Calculated properties

CuAl₆ [#12], at 10 GPa | HSE06 | DOS within ~0.2 eV of E_F: 0.251 states/eV per atom